Relaxed structures from a DFT study of these cases:
- atomic Si on the Pt(111) surface; 2.1 Si atoms/nm²
- subsurface interstitial Si under the Pt(111) surface; 2.1 Si atoms/nm²
- inward diffusion of Si at the Pt(111) surface; 2.1 Si atoms/nm²
- outward diffusion of Si at the Pt(111) surface; 2.1 Si atoms/nm²
- the transition state for diffusion of Si into the Pt(111) surface; 2.1 Si atoms/nm²

They can include metastable forms, forms that only their symmetry keeps from distorting, and reference structures, such as a clean host or a free molecule. Many lattices were held, and may come from another functional. Learned potentials proposed many of the starting structures, and made any amorphous part.

A slab (42 Pt and 1 Si atoms), relaxed in rev-vdW-DF2 with the first 14 atoms held:
43
Lattice="7.3901 0 0 -3.695 6.4 0 0 0 24.9" pbc="T T F"
Pt 4.223 0.61 5.5
Pt -0.528 1.524 5.5
Pt 2.111 2.438 5.5
Pt 4.751 3.352 5.5
Pt 0 4.267 5.5
Pt 2.639 5.181 5.5
Pt -2.112 6.095 5.5
Pt 5.807 0.305 7.781
Pt 1.056 1.219 7.781
Pt 3.695 2.133 7.781
Pt -1.056 3.048 7.781
Pt 1.584 3.962 7.781
Pt 4.223 4.876 7.781
Pt -0.528 5.79 7.781
Pt 5.277 1.825 10.048
Pt 3.166 3.66 10.048
Pt -1.58 4.573 10.048
Pt 0.002 0.002 10.057
Pt 2.637 0.916 10.057
Pt 0.528 2.741 10.057
Pt 1.056 5.486 10.058
Pt 4.224 0.61 12.327
Pt -0.526 1.523 12.33
Pt 2.112 2.439 12.33
Pt 4.752 3.353 12.304
Pt 0.002 4.267 12.326
Pt 2.641 5.182 12.327
Pt -2.109 6.096 12.33
Pt 5.815 0.304 14.613
Pt 1.059 1.219 14.624
Pt 3.695 2.135 14.597
Pt -1.05 3.045 14.597
Pt 1.584 3.959 14.612
Pt 4.229 4.879 14.598
Pt -0.526 5.796 14.612
Pt 5.276 1.841 16.905
Pt 3.187 3.66 16.906
Pt -1.583 4.559 16.905
Pt 1.062 5.486 16.928
Pt 2.707 0.902 16.981
Pt 0.515 2.803 16.981
Pt 3.66 6.355 16.981
Si 1.063 1.221 18.613

A slab (42 Pt and 1 Si atoms), relaxed in rev-vdW-DF2 with the first 14 atoms held:
43
Lattice="7.3901 0 0 -3.695 6.4 0 0 0 24.9" pbc="T T F"
Pt 4.223 0.61 5.5
Pt -0.528 1.524 5.5
Pt 2.111 2.438 5.5
Pt 4.751 3.352 5.5
Pt 0 4.267 5.5
Pt 2.639 5.181 5.5
Pt -2.112 6.095 5.5
Pt 5.807 0.305 7.781
Pt 1.056 1.219 7.781
Pt 3.695 2.133 7.781
Pt -1.056 3.048 7.781
Pt 1.584 3.962 7.781
Pt 4.223 4.876 7.781
Pt -0.528 5.79 7.781
Pt 0.527 2.744 10.043
Pt 7.388 0.001 10.054
Pt 2.641 0.911 10.055
Pt 5.274 1.83 10.056
Pt 3.169 3.657 10.054
Pt -1.583 4.574 10.054
Pt 1.059 5.49 10.055
Pt 4.223 0.613 12.345
Pt -0.531 1.527 12.314
Pt 2.112 2.438 12.313
Pt 4.748 3.355 12.328
Pt 0.002 4.272 12.312
Pt 2.64 5.187 12.328
Pt -2.109 6.096 12.328
Pt 5.804 0.313 14.627
Pt 1.059 1.225 14.593
Pt 3.695 2.134 14.626
Pt -1.055 3.05 14.593
Pt 1.582 3.969 14.592
Pt 4.224 4.881 14.596
Pt -0.523 5.797 14.627
Pt 0.035 0.005 16.905
Pt 0.53 2.75 16.901
Pt 3.155 3.695 16.905
Pt -1.601 4.55 16.905
Pt 2.602 0.935 16.996
Pt 5.312 1.863 16.998
Pt 1.065 5.453 16.996
Si 4.223 0.617 18.653

A slab (42 Pt and 1 Si atoms), relaxed in rev-vdW-DF2 with the first 14 atoms held:
43
Lattice="7.3901 0 0 -3.695 6.4 0 0 0 24.9" pbc="T T F"
Pt 4.223 0.61 5.5
Pt -0.528 1.524 5.5
Pt 2.111 2.438 5.5
Pt 4.751 3.352 5.5
Pt 0 4.267 5.5
Pt 2.639 5.181 5.5
Pt -2.112 6.095 5.5
Pt 5.807 0.305 7.781
Pt 1.056 1.219 7.781
Pt 3.695 2.133 7.781
Pt -1.056 3.048 7.781
Pt 1.584 3.962 7.781
Pt 4.223 4.876 7.781
Pt -0.528 5.79 7.781
Pt -1.583 4.57 10.035
Pt 0.004 0.005 10.054
Pt 2.644 0.916 10.058
Pt 5.272 1.826 10.056
Pt 0.529 2.737 10.057
Pt 3.164 3.658 10.057
Pt 1.061 5.48 10.055
Pt 4.227 0.588 12.336
Pt -0.544 1.53 12.332
Pt 2.113 2.434 12.346
Pt 4.749 3.363 12.321
Pt -0.011 4.255 12.318
Pt 2.658 5.191 12.332
Pt -2.096 6.084 12.319
Pt 1.015 1.158 14.611
Pt 3.763 2.115 14.622
Pt 1.563 4.02 14.61
Pt 5.811 0.298 14.672
Pt -1.024 3.049 14.665
Pt 4.218 4.838 14.671
Pt -0.545 5.806 14.67
Si 2.094 2.436 16.263
Pt 0.044 0.057 16.997
Pt 5.23 1.809 16.996
Pt -1.566 4.56 16.957
Pt 1.118 5.417 16.996
Pt 2.754 0.701 17.576
Pt 0.311 2.758 17.623
Pt 3.316 3.828 17.582

A slab (42 Pt and 1 Si atoms), relaxed in rev-vdW-DF2 with the first 14 atoms held:
43
Lattice="7.3901 0 0 -3.695 6.4 0 0 0 24.9" pbc="T T F"
Pt 4.223 0.61 5.5
Pt -0.528 1.524 5.5
Pt 2.111 2.438 5.5
Pt 4.751 3.352 5.5
Pt 0 4.267 5.5
Pt 2.639 5.181 5.5
Pt -2.112 6.095 5.5
Pt 5.807 0.305 7.781
Pt 1.056 1.219 7.781
Pt 3.695 2.133 7.781
Pt -1.056 3.048 7.781
Pt 1.584 3.962 7.781
Pt 4.223 4.876 7.781
Pt -0.528 5.79 7.781
Pt 2.634 0.919 10.048
Pt 5.28 1.819 10.045
Pt 3.176 3.667 10.048
Pt 7.389 0 10.059
Pt 0.528 2.744 10.057
Pt -1.579 4.57 10.059
Pt 1.055 5.483 10.064
Pt 4.224 0.609 12.324
Pt -0.537 1.516 12.334
Pt 2.12 2.442 12.317
Pt 4.753 3.35 12.318
Pt 0.004 4.26 12.337
Pt -2.113 6.092 12.326
Pt 2.638 5.185 12.353
Pt 1.056 1.219 14.599
Pt 3.707 2.12 14.609
Pt -1.057 3.033 14.613
Pt 1.575 3.93 14.635
Pt 4.197 4.847 14.641
Pt -0.505 5.77 14.6
Pt 5.812 0.291 14.694
Si -3.064 6.307 16.533
Pt 5.248 1.875 16.936
Pt 0.972 5.356 16.928
Pt 2.741 0.887 16.989
Pt 0.549 2.597 16.979
Pt 3.136 3.645 16.977
Pt -1.562 4.496 16.966
Pt 6.63 0.046 18.225

A slab (42 Pt and 1 Si atoms), relaxed in rev-vdW-DF2 with the first 14 atoms held:
43
Lattice="7.3901 0 0 -3.695 6.4 0 0 0 24.9" pbc="T T F"
Pt 4.223 0.61 5.5
Pt -0.528 1.524 5.5
Pt 2.111 2.438 5.5
Pt 4.751 3.352 5.5
Pt 0 4.267 5.5
Pt 2.639 5.181 5.5
Pt -2.112 6.095 5.5
Pt 5.807 0.305 7.781
Pt 1.056 1.219 7.781
Pt 3.695 2.133 7.781
Pt -1.056 3.048 7.781
Pt 1.584 3.962 7.781
Pt 4.223 4.876 7.781
Pt -0.528 5.79 7.781
Pt 5.276 1.83 10.039
Pt 0.53 2.739 10.048
Pt 2.639 0.915 10.061
Pt 3.17 3.663 10.053
Pt -1.571 4.587 10.053
Pt 1.063 5.485 10.064
Pt -3.688 6.399 10.065
Pt 4.227 0.596 12.328
Pt -0.527 1.516 12.318
Pt 2.105 2.439 12.323
Pt 4.766 3.362 12.298
Pt 0.003 4.269 12.338
Pt 2.651 5.171 12.345
Pt -2.098 6.096 12.374
Pt 3.707 2.137 14.545
Pt 5.788 0.252 14.621
Pt -1.054 2.994 14.599
Pt 1.542 3.951 14.63
Pt 1.044 1.172 14.664
Pt 4.209 4.852 14.652
Pt -0.566 5.782 14.729
Si 2.694 1.263 16.53
Pt 5.083 1.663 16.943
Pt -1.611 4.254 16.929
Pt 0.567 2.571 16.971
Pt 3.127 3.648 16.958
Pt 0.9 5.344 17.005
Pt 3.44 6.347 16.986
Pt 2.04 0.043 18.266

A slab (42 Pt and 1 Si atoms), relaxed in rev-vdW-DF2 with the first 14 atoms held:
43
Lattice="7.3901 0 0 -3.695 6.4 0 0 0 24.9" pbc="T T F"
Pt 4.223 0.61 5.5
Pt -0.528 1.524 5.5
Pt 2.111 2.438 5.5
Pt 4.751 3.352 5.5
Pt 0 4.267 5.5
Pt 2.639 5.181 5.5
Pt -2.112 6.095 5.5
Pt 5.807 0.305 7.781
Pt 1.056 1.219 7.781
Pt 3.695 2.133 7.781
Pt -1.056 3.048 7.781
Pt 1.584 3.962 7.781
Pt 4.223 4.876 7.781
Pt -0.528 5.79 7.781
Pt -3.674 6.367 10.037
Pt 2.644 0.9 10.078
Pt 5.268 1.839 10.06
Pt 0.537 2.737 10.054
Pt 3.167 3.654 10.073
Pt -1.582 4.565 10.066
Pt 1.085 5.505 10.05
Pt -0.501 1.43 12.284
Pt 0.066 4.318 12.312
Pt 4.331 0.575 12.409
Pt 2.277 2.403 12.375
Pt 4.885 3.338 12.404
Pt 2.753 5.132 12.418
Pt -2.015 6.101 12.408
Si 0.448 2.709 13.953
Pt 4.216 2.013 14.72
Pt -2.636 4.816 14.72
Pt 6.397 0.33 14.793
Pt 0.098 5.562 14.792
Pt 1.734 1 14.913
Pt 2.246 3.913 14.872
Pt -0.931 3.056 15.68
Pt 3.569 0.796 17.146
Pt 1.381 2.585 17.196
Pt 4.07 3.458 17.18
Pt 1.936 5.292 17.193
Pt -2.82 6.17 17.21
Pt 6.185 1.429 17.624
Pt -0.652 4.642 17.657

A slab (42 Pt and 1 Si atoms), relaxed in rev-vdW-DF2 with the first 14 atoms held:
43
Lattice="7.3901 0 0 -3.695 6.4 0 0 0 24.9" pbc="T T F"
Pt 4.223 0.61 5.5
Pt -0.528 1.524 5.5
Pt 2.111 2.438 5.5
Pt 4.751 3.352 5.5
Pt 0 4.267 5.5
Pt 2.639 5.181 5.5
Pt -2.112 6.095 5.5
Pt 5.807 0.305 7.781
Pt 1.056 1.219 7.781
Pt 3.695 2.133 7.781
Pt -1.056 3.048 7.781
Pt 1.584 3.962 7.781
Pt 4.223 4.876 7.781
Pt -0.528 5.79 7.781
Pt 0.005 0.011 10.048
Pt 3.162 3.662 10.048
Pt -1.584 4.563 10.046
Pt 2.642 0.914 10.057
Pt 5.276 1.828 10.065
Pt 0.525 2.745 10.06
Pt 1.054 5.487 10.058
Pt 4.222 0.604 12.338
Pt 2.109 2.439 12.326
Pt 4.75 3.355 12.328
Pt -0.014 4.26 12.338
Pt 2.644 5.188 12.316
Pt -2.113 6.097 12.316
Pt -0.536 1.532 12.354
Pt 5.784 0.281 14.64
Pt 1.022 1.193 14.632
Pt 3.709 2.121 14.601
Pt 1.577 3.972 14.598
Pt 4.224 4.868 14.608
Pt -0.54 5.78 14.615
Pt -1.055 3.037 14.711
Si 1.108 2.657 16.523
Pt 5.166 1.707 16.94
Pt -1.652 4.639 16.941
Pt 2.628 0.857 16.961
Pt 3.233 3.636 16.98
Pt 1.044 5.354 16.986
Pt 3.633 6.398 16.975
Pt -0.266 2.824 18.227

A slab (42 Pt and 1 Si atoms), relaxed in rev-vdW-DF2 with the first 14 atoms held:
43
Lattice="7.3901 0 0 -3.695 6.4 0 0 0 24.9" pbc="T T F"
Pt 4.223 0.61 5.5
Pt -0.528 1.524 5.5
Pt 2.111 2.438 5.5
Pt 4.751 3.352 5.5
Pt 0 4.267 5.5
Pt 2.639 5.181 5.5
Pt -2.112 6.095 5.5
Pt 5.807 0.305 7.781
Pt 1.056 1.219 7.781
Pt 3.695 2.133 7.781
Pt -1.056 3.048 7.781
Pt 1.584 3.962 7.781
Pt 4.223 4.876 7.781
Pt -0.528 5.79 7.781
Pt -0.002 0.003 10.05
Pt -1.587 4.572 10.047
Pt 2.64 0.918 10.061
Pt 5.275 1.829 10.06
Pt 0.528 2.743 10.052
Pt 3.16 3.659 10.058
Pt 1.053 5.49 10.052
Pt 4.217 0.602 12.342
Pt -0.531 1.524 12.325
Pt 2.108 2.445 12.341
Pt 4.75 3.348 12.32
Pt -0.003 4.266 12.317
Pt 2.637 5.182 12.325
Pt -2.111 6.101 12.316
Pt 5.807 0.258 14.602
Pt 1.053 1.221 14.613
Pt 3.697 2.108 14.624
Pt -1.085 3.046 14.609
Pt 1.582 3.924 14.631
Pt 4.245 4.865 14.578
Pt -0.497 5.799 14.626
Pt -1.405 4.821 16.921
Pt 3.715 6.296 16.885
Pt 5.153 1.381 16.968
Pt 0.135 2.599 16.978
Pt 3.639 3.569 16.962
Pt 2.479 1.128 17.057
Pt 1.26 5.102 17.054
Si 1.878 3.153 18.41
